DFT results

compound, space group, system, method, remark, result, measured
K₃PdH₅, P4/mbm, "neutral missing H atom (1-fold site), simulation box of 36 atoms", HSE06, -, theoretical widest gap near the Fermi level 1.543 eV; theoretical gap between filled and empty levels 1.543 eV; net spin moment of the cell 1 μB; largest spin moment on one atom 0.206 μB, -
Ti4InSnC2, P-6m2, -, PET-MAD-S 1.6 (machine-learned potential), -, formation energy -0.83 eV/atom, -
wurtzite SiGe, P63mc, -, GFN1-xTB (tight binding), -, bulk modulus 76 GPa, -
Hf₃ZrCo₂(110) slab, Pmc2₁, 3.8 Å thick layer, HISS, doubtful: it includes the strain energy of another functional's geometry, surface energy 2.35 J/m2, -
TaRuPt₂, P4/mmm, "neutral Pt on the Ru site, 32-atom cell, μi = μi(pure element)", MACE-MPA-0 (machine-learned potential), -, formation energy -0.25 eV, -
Ni₄ZnAl, C2/m, -, LDA, -, density of states within about 0.2 eV of the Fermi level 0.759 states/eV per atom, -
Mg₂InBi(100) slab, Pmmn, 8.0 Å thick layer, rev-vdW-DF2, doubtful: it includes the strain energy of another functional's geometry, surface energy 0.42 J/m2, -
SrZn₂(112̄0) slab, P6/mmm, 11.1 Å thick layer, HSE06, doubtful: it includes the strain energy of another functional's geometry, surface energy 0.75 J/m2, -
Hf₂ZrNi, P4/mmm, "substitutional Au on the Ni site, site fraction 1/8", AM05, -, density of states within about 0.4 eV of the Fermi level 0.963 states/eV per atom, -
MoTe2, P-6m2, "sheet, 2 layers", revTPSS, -, ionization energy 4.97 eV, "MoTe2 (P63/mmc): ionisation energy 4.9 eV ((0001) face, photoemission)"
GaAlNAs, Pmn2₁, "substitutional Zn on the Al site, site fraction 1/8", r2SCAN, -, lattice constant a 3.462 Å; lattice constant b 7.290 Å; lattice constant c 4.956 Å; mean distance from the doped site to its 3 nearest neighbours 2.128 Å; change in volume per atom 0.183 %, -
YScPd₂, -, "thin (110)-oriented layer, approximately 7 Å thick, with Cu on the outermost Pd sites", MS-B86bl, -, work function 3.06 eV, -
BaSr₃Ge₂As₄, P2₁, -, r2SCAN, -, mean electron effective mass 0.46 m_e, -
Co2HfSi2, I4/mmm, "Ir substituting for Co, 1 in 10", r2SCAN+rVV10, -, density of states within about 0.4 eV of the Fermi level 0.453 states/eV per atom, -
Au2Pd3Sn2, C2/m, -, r2SCAN, -, shortest distance between two atoms 2.722 Å, -
Au₈CuGe₂(010) slab, C2/m, 16.0 Å thick layer, HISS, doubtful: it includes the strain energy of another functional's geometry, surface energy 0.83 J/m2, -
LiCu₃MnSe₄, P4̄3m, "neutral missing Cu atom, simulation box of 36 atoms", r2SCAN, -, mean outward shift of the defect site's first shell of neighbours 0.070 Å; largest shift of a host atom 0.086 Å, -
Ca₂MgPt₄Al₃, P4̄m2, -, r2SCAN, -, density of states within about 0.4 eV of the Fermi level 0.415 states/eV per atom, -
Pt₃Si(010) slab, C2/m, 3.9 Å thick layer, r2SCAN, -, work function 5.14 eV, -
Au₆Cu₅In(001) slab, P2/m, 19.9 Å thick layer, vdW-DF3-opt2, doubtful: it includes the strain energy of another functional's geometry, surface energy 1.37 J/m2, -
Rb₂MgCdF₆(110) slab, Fm3̄m, 11.9 Å thick layer, BEEF-vdW, -, electron affinity 4.27 eV, -
GaAl2C, P63/mmc, "(10-10) surface, 7.9 Å film", LDA, -, density of states within about 0.2 eV of the Fermi level 0.136 states/eV per atom, -
Pb6SnSe2Te5, I4mm, -, r2SCAN, -, lattice constant a 4.551 Å; lattice constant c 45.11 Å, -
scheelite-type LuVO₄, I4₁/a, "substitutional Ge on the vanadium site, site fraction 1/4", HSE06, "doubtful: a hybrid seldom loses a moment, so this one has probably kept a false state from its start", theoretical widest gap near the Fermi level 3.917 eV; theoretical gap between filled and empty levels 0.000 eV; net spin moment of the cell 0.000 μB; largest spin moment on one atom 0.000 μB, undoped LuVO4 (I41/amd): band gap 3.8 eV (single crystal)
ZnS, P3m1, "substitutional Zr on the Zn site (site 1 of 8), site fraction 1/24", DD-RSH-CAM, -, theoretical widest gap near the Fermi level 2.611 eV; theoretical gap between filled and empty levels 1.064 eV; net spin moment of the cell 2 μB; largest spin moment on one atom 1.068 μB, "undoped ZnS (zincblende, F-43m): band gap 3.68 eV (300 K)"
NiAu4Cu2, I4/mmm, "neutral Ni vacancy, 28-atom cell, from the pure elements", PBEsol, -, formation energy 0.68 eV, -
Pt₂PdSi₄, R3̄m, "neutral interstitial Si, 28-atom cell, μi = μi(pure element)", HSE06, doubtful: it includes the strain energy of another functional's geometry, formation energy 0.84 eV, -
Mg₂Ga₂S₂Se₃, P3̄m1, -, HSE06+D3, -, theoretical band gap 1.67 eV, -
chalcopyrite CdGeP₂, -, "substitutional vanadium on the Cd site, dopant: V, 25%", TASK, -, net spin moment of the cell 3 μB; largest spin moment on one atom 2.549 μB, -
Nb₆CN₂(101̄0) slab, P3̄1m, 9.2 Å thick layer, r2SCAN, -, surface energy 2.78 J/m2, -
LaVO₄(001) slab, I4₁/a, 5.9 Å thick layer, HISS, -, ionization energy 8.50 eV, -
UO₂Br, Cmcm, "isolated sheet, 2-layer slab", LDA+U+SOC, "doubtful: differences from other cells or methods may come from unequal k-meshes, smearings or other settings", "largest spin moment on one atom 0.422 μB; largest orbital moment on one atom, in size 1.216 μB", -